Simulation summary

Zn0.625Mg0.375O–ZnO heterointerface on ZnO(0001); HSE06 with spin–orbit coupling; conduction band offset ΔEc (positive if lower in Zn0.625Mg0.375O): -0.535 eV; calculated energy gap of Zn0.625Mg0.375O: 3.34 eV; calculated energy gap of ZnO: 2.47 eV
Ga0.5625Al0.4375As–Hg0.4375Zn0.5625S0.5625Se0.4375 heterointerface on In0.6875Al0.3125P(110); HSE06 with spin–orbit coupling (remark: this method failed a lab check: barrier for electrons); conduction band offset ΔEc (positive if lower in Ga0.5625Al0.4375As): -0.919 eV
In0.9375Al0.0625As0.875Sb0.125/In0.25Al0.5Ga0.25As0.4375Sb0.5625 on In0.6875Ga0.3125As(001); HSE06 with spin–orbit coupling; conduction band offset ΔEc (positive if lower in In0.9375Al0.0625As0.875Sb0.125): 0.911 eV; valence band offset ΔEv (positive if lower in In0.25Al0.5Ga0.25As0.4375Sb0.5625): -0.0349 eV; calculated energy gap of In0.9375Al0.0625As0.875Sb0.125: 0.257 eV; calculated energy gap of In0.25Al0.5Ga0.25As0.4375Sb0.5625: 1.13 eV
GaAs0.75Sb0.25/Al0.25Ga0.75As on AlAs0.875Sb0.125(001); HSE06 with spin–orbit coupling; conduction band offset ΔEc (positive if lower in GaAs0.75Sb0.25): 0.153 eV; valence band offset ΔEv (positive if lower in Al0.25Ga0.75As): 0.401 eV; calculated energy gap of GaAs0.75Sb0.25: 0.887 eV; calculated energy gap of Al0.25Ga0.75As: 1.44 eV